Computed values

Task: estimate the DFT-PBEsol result for CsCl-type TcTi.
Answer: logarithmic average phonon frequency ω_log 22.4 meV, clean-limit London penetration depth 30 nm, ξ_0 (clean limit) 1190 nm and electron–phonon coupling constant times mean square phonon energy 254 meV²

Task: estimate the DFT-PBEsol result for PbCdAu (F-43m).
Answer: logarithmic average phonon frequency ω_log 6.9 meV, clean-limit London penetration depth 36 nm, ξ_0 (clean limit) 6374 nm and electron–phonon coupling constant times mean square phonon energy 33 meV²

Task: estimate the DFT-PBEsol result for BeLiGe (F-43m).
Answer: logarithmic average phonon frequency ω_log 24.5 meV, clean-limit London penetration depth 33 nm, ξ_0 (clean limit) 284 nm, relative spread of the superconducting gap Δ_k across the Fermi surface 9 % and electron–phonon coupling constant times mean square phonon energy 688 meV²

Task: estimate the DFT-PBEsol result for Pd2LaSiP (I4mm).
Answer: logarithmic average phonon frequency ω_log 15.4 meV, clean-limit London penetration depth 51 nm, ξ_0 (clean limit) 4835 nm and electron–phonon coupling constant times mean square phonon energy 153 meV²